[r2SCAN] zinc oxide (ZnO) (P6₃mc, #186), wurtzite, (101̄0)[0001] shear, all other stress components relaxed: strain energy at 1.4% shear strain = 0.3 meV/atom, strain energy at 3.5% shear strain = 1.8 meV/atom, strain energy at 7% shear strain = 7.0 meV/atom, strain energy at 10.5% shear strain = 15.6 meV/atom, strain energy at 14% shear strain = 27.7 meV/atom, strain energy at 17.5% shear strain = 43.3 meV/atom
[r2SCAN] CaF2 (Fm-3m), fluorite-type structure, in shear on (001) along [110], other stresses relaxed: strain energy at 1.4% shear strain = 0.3 meV/atom, strain energy at 3.5% shear strain = 1.8 meV/atom, strain energy at 7% shear strain = 7.1 meV/atom, strain energy at 10.5% shear strain = 15.8 meV/atom, strain energy at 14% shear strain = 27.7 meV/atom, strain energy at 17.5% shear strain = 42.0 meV/atom
[r2SCAN] tantalum nitride (TaN) (P6̄m2, #187), WC-type phase, uniaxially strained normal to (101̄0), no Poisson relaxation: energy relative to the unstrained structure at 1.2% tensile strain = 3.2 meV/atom, energy relative to the unstrained structure at 3% tensile strain = 19.2 meV/atom, energy relative to the unstrained structure at 6% tensile strain = 73.2 meV/atom, energy relative to the unstrained structure at 9% tensile strain = 155.6 meV/atom, energy relative to the unstrained structure at 12% tensile strain = 260.1 meV/atom, energy relative to the unstrained structure at 15% tensile strain = 380.1 meV/atom
[r2SCAN] ruthenium aluminide (RuAl) (Pm3̄m, #221), tensile loading in the [111] direction, uniaxial stress state (remark: run without spin, though a magnetic state lies lower at the highest stress; past the first instability in r2SCAN): energy relative to the unstrained structure at 30% tensile strain = 458.3 meV/atom